Computed values

formula; symmetry; case; method; remark; result
interstitial H near the interface of Si₃N₄ on the polar faces of GaN; -; N-face GaN(000-1)/a-Si₃N₄ interface 2, 1.8 Å inside the Si₃N₄, first shell of 1 N for defect charge +1 and 1 Si for -1; TASK; "one site in one model; one charge is only metastable; the H stays a proton, with its electrons on the stack's own atoms; the same calculation in HSE06 missed its lab check"; energy of the +1/0 transition level relative to the valence-band edge of GaN 3.58 eV
amorphous In-Ga-Zn oxide (In:Ga:Zn = 2:1:1); -; O atom (bonded to 3 In at 2.04 to 2.17 Å), defect-free, quenched sample 7; r2SCAN with semicore states; "such values missed their lab check; a learned potential made the glass; the sign means little, as η is near 1"; ¹⁷O quadrupolar coupling constant C_Q -4.86 MHz
W; Im-3m, cubic; freestanding 0.67 nm thick membrane with (110) surface orientation, made, 3 atomic layers thick, top surface covered by an ordered oxygen overlayer at 7 atoms nm⁻², T = 300 K, current ∥ [001]; RPBE on rescaled r2SCAN geometries; not checked against measurements; "ballistic conductance per unit width at E − EF = -0.2 eV 8.19 G₀/nm; ballistic conductance per unit width at E − EF = -0.1 eV 7.66 G₀/nm; ballistic conductance per unit width at E − EF = +0.1 eV 7.87 G₀/nm; ballistic conductance per unit width at E − EF = +0.2 eV 7.91 G₀/nm"
tetragonal (P42/nmc) Hf0.5Zr0.5O2 with Sr on 3.12% of the cation sites and compensating vacancies on 1.56% of the O sites; -; clamped to the polar phase's (001) plane at 0% biaxial strain, in its own lowest orientation, one quasi-random Zr16Hf15SrO63 cell; r2SCAN meta-GGA; "the same calculation in r2SCAN+rVV10 missed its lab check; the tetragonal cell is distorted, and is tetragonal only on average"; "εr^S (static, mean) 35.5; static permittivity normal to the film at fixed strain, with its fourfold axis in the film's plane 46.8; minimum principal static dielectric constant (clamped, constant strain) 20.5; intermediate principal low-frequency dielectric constant at constant strain, ionic plus electronic 34.8; greatest principal value of the static relative permittivity tensor at zero strain change 51.2"
gas-phase dissociation CCl3I⁺ (in loosely held pieces) → CCl2I + Cl⁺; -; -; ωB97M-V//ωB97X-D3(BJ); not checked against measurements; energy of dissociation at 0 K 6.60 eV
initially clean Al(110) after adsorption of 4.4 Br atoms per nm²; -; removal of one surface atom as AlBr3(g), lateral cell area of 0.90 nm²; r2SCAN+rVV10; "not checked against measurements; an upper bound"; lowest-energy removal cost among the sites examined, any ligands taken off the surface 2.02 eV
amorphous indium gallium zinc oxide with an atomic ratio of In:Ga:Zn = 5:1:6; -; "Zn atom (bonded to 4 O; 3.64 Å from the defect) at an O vacancy holding one H (charge -1; as H on metal; the missing O was bonded to 2 In and 2 Zn; nearest metals In at 1.6 Å, In at 1.9 Å, In at 2.5 Å, Zn at 2.5 Å and Zn at 2.8 Å)"; r2SCAN meta-GGA; "not checked against measurements; a learned potential made the glass; it may ionize in a larger cell; metals trap two of the electrons, and in HSE06 such forms are almost never as stable as charge +1; includes a lasting rearrangement of the glass; without the cell's charged background, about 0.2 eV higher per unit of positive charge; with the core hole its sign may differ"; "initial-state Zn 1s core-level binding energy shift relative to the Zn average in the defect-free film 0.13 eV; initial-state zinc 1s core-electron binding energy minus that of the same atom without the defect 0.13 eV"
a-InGaO (In:Ga = 1:1); -; "In atom (bonded to 5 O; 3.92 Å from the defect) at an O vacancy holding two H (charge 0; as two H on metals; the missing O was bonded to 2 In and 1 Ga; nearest metals Ga at 1.9 Å, In at 2.1 Å, In at 2.2 Å, Ga at 3.6 Å and In at 3.7 Å)"; LAK on r2SCAN geometries; "such values missed their lab check, which had only other elements; a learned potential made the glass; the sign means little, as η is near 1"; C_Q(¹¹⁵In) 150 MHz
β-V₂H; C2/m, monoclinic; at the r2SCAN equilibrium geometry, lattice constants ordered b < a < c; GGA-PBEsol; the lattice has imaginary phonons at 295 K in one or more functionals; average Fermi velocity 4.40 ×10⁵ m/s
reaction H₂O₂ + GeH₂(GeH₃)₂ → H₂O + GeH₂(GeH₃)(OGeH₃) in aqueous solution; -; 1 M undissociated species in pure water, implicit solvent only; r2SCAN-D4/SMD//B3LYP-D4; checked against only a few measurements; reaction free energy at 25 °C -334.5 kJ/mol
pristine Mo(110); -; "reaction [O]* + Ru(tmm)(CO)3 → [O]Ru(tmm)(CO)2* + CO (Ru(tmm)(CO)3 = tricarbonyl(trimethylenemethane)ruthenium) at a full inhibitor layer of acetic acid (bound by AcOH → C2H3O* + O* + ½ H2; 3.9 per nm²), less one molecule per cell,, lateral cell area: 1.54 nm²"; optB88-vdW//r2SCAN+rVV10; "not checked against measurements; from a constrained structure, not a true saddle; the top may be a constrained point on the way into the layer"; TS energy relative to separated reactants 0.25 eV
the reaction COH* → CO* + H* on Al-terminated Al3Ta(110); -; -; harmonic transition-state theory on r2SCAN+rVV10//rev-vdW-DF2; "the same calculation in rev-vdW-DF2 missed its lab check on barriers; a lower minimum than the products' lies just after the saddle"; log10 of the reverse rate constant in s⁻¹ at 300 °C, per site at unit coverages 0.8
the reaction TiNBr3* → TiNBr2* + Br* on N/Ti-terminated TiN(100); -; -; rev-vdW-DF2; this method missed its lab check; intrinsic activation energy of the surface step, from the adsorbed reactant 0.47 eV
AlCl/RuAl(100) adlayer system with Al termination; -; simulation cell of 1.07 nm² in the surface plane; RPBE//rev-vdW-DF2; not checked against measurements; coverage-averaged adsorption energy at 9.3/nm², per adsorbate, negative when stable -1.32 eV
Mo(CO)₆ adsorbed on Cl-terminated Ge(100)-(2×1) with one Cl per dimer atom; -; not dissociated, surface concentration 0.78E14 cm-2; r2SCAN+rVV10; -; "Bader charge on the adsorbate (net, positive for electron loss) -0.03 e; adsorption-induced vacuum level shift -0.03 eV"
the aqueous oxidation of the Ge-Ge bond of GeH2(GeH3)-GeH3 (a cluster model of germanium) by HO2⁻; -; 3 further explicit waters, etchant at 1 mol/L, one-step oxidation; LC-ωPBE-D3(BJ)/SMD//B3LYP-D4; "this method missed its lab check; the change with temperature is unreliable; ωB97M-V's barriers for Ge and SiGe are far above those from measured etch rates"; lg(k/s⁻¹) per bond from Eyring theory at 80 °C and c(etchant) = 1 mol/L -10.5
isolated neutral Mo–Ag diatomic system; -; lowest state found, referenced to the free atoms; scalar-relativistic ωB97M-V; not checked against measurements; "two-body interaction energy at 1.3 Å separation 54.68 eV; two-body interaction energy at 1.4 Å separation 36.33 eV; two-body interaction energy at 1.5 Å separation 24.28 eV; two-body interaction energy at 1.6 Å separation 16.00 eV; two-body interaction energy at 1.8 Å separation 6.573 eV; two-body interaction energy at 2 Å separation 2.088 eV"
SiH₃F on tetragonal MoSi₂(112) with Si termination; -; -; rev-vdW-DF2; this method missed its lab check on binding energies; "harmonic ΔG_ads at 200 °C, 10 Pa 0.77 eV; harmonic ΔG_ads at 300 °C, 10 Pa 0.97 eV; harmonic ΔG_ads at 400 °C, 10 Pa 1.17 eV"
WSi₂; I4/mmm, tetragonal; C11b crystal, compressed along [110], cell otherwise free to relax; r2SCAN meta-GGA; -; "separation r(Si–Si) of the neighboring atoms pulled apart most under compression to 10% strain 2.683 Å; separation r(Si–Si) of the neighboring atoms pulled apart most under compression to 12% strain 2.722 Å; separation r(Si–Si) of the neighboring atoms pulled apart most under compression to 14% strain 2.771 Å"
gas-phase reaction As(NEt2)3 → As(NEt2)2 + NEt2; -; -; PBE0-D3(BJ); not checked against measurements; "bond dissociation enthalpy (BDE) at 298 K 217.0 kJ/mol; ΔrS(298 K, 1 bar) 224 J/(mol K)"
EI fragmentation InH₂(NH₂) + e⁻ → [NH₂]⁺ + InH₂ + 2e⁻ (gas phase); -; -; CCSD(T)//ωB97X-D3(BJ); not checked against measurements; minimum energy thermochemically required for the reaction at 0 K 14.44 eV
the gas-phase protolysis WOCl4 + (CH3)3CNH2 → WO((CH3)3CNH)Cl3 + HCl; -; -; transition-state theory with Eckart tunneling on PBE0-D3(BJ)//ωB97X-D3(BJ); the same calculation in ωB97M-V missed its lab check on rates; "log10 rate constant (cm3 molecule-1 s-1, 100 °C, high-P limit) -18.3; log10 rate constant (cm3 molecule-1 s-1, 200 °C, high-P limit) -17.7; log10 rate constant (cm3 molecule-1 s-1, 300 °C, high-P limit) -17.3; log10 rate constant (cm3 molecule-1 s-1, 400 °C, high-P limit) -16.9"
surface decomposition of CHOH* to COH* + H* on the Si termination of TiSi₂(111) in the C54 phase; -; -; r2SCAN+rVV10//rev-vdW-DF2; not checked against measurements; ΔE of reaction with adsorbates at infinite separation 0.19 eV
fcc iridium (110) surface with one adsorbed nitrogen atom per cell; -; surface unit cell of area 125 Å²; PBEsol + Boltzmann transport; the same calculation in r2SCAN missed its lab check; "diffuse scattering fraction 1 - p (0 for specular scattering) 0.579; ⟨Δρ·d⟩ per surface, average over current directions, thick film 4.02 μΩ cm nm; thickness-normalized surface resistivity contribution, Δρ·t per surface, thick film, [1-10] current direction 3.18 μΩ cm nm; thickness-normalized surface resistivity contribution, Δρ·t per surface, thick film, [001] current direction 4.86 μΩ cm nm; diffuse scattering cross section per defect 11.3 Å²; Δ(ρt)/nd with nd in nm⁻² (clean surface as reference) 0.79 μΩ cm nm"